Calculated properties

| formula | system | functional | remark | result |
|---|---|---|---|---|
| free-standing ZrO2 slab (parent phase: monoclinic P21/c, orientation: (-111), cation layers: 6) | clean surfaces, 2 Sm substituting for Zr and 1 O vacancy per 44 Å² cell, dopants in the central layers | PBEsol on r2SCAN+rVV10 geometries | not checked against measurements | ΔE_sol for host + bixbyite Sm2O3 → Sm-doped host + monoclinic ZrO2 0.678 eV per Sm; magnitude of the change in the vacuum-level step ΔE_vac due to doping 0.46 eV |
| free-standing Hf0.5Zr0.5O2 slab (parent phase: monoclinic P21/c, orientation: (001), cation layers: 6) | Hf and Zr planes in alternation, 2×1 cell, bare slab, 2 Sm substituted for Hf and 1 O vacancy per 53 Å² cell, dopants in the next-to-surface cation layer of the pre-doping lower-vacuum-level face | LDA on r2SCAN+rVV10 geometries | not checked against measurements | ΔE_sol for host + bixbyite Sm2O3 → Sm-doped host + monoclinic HfO2 0.423 eV per Sm; vacuum-level step of the doped film minus that of the undoped film (each as the originally higher-level face minus the other) 0.63 eV |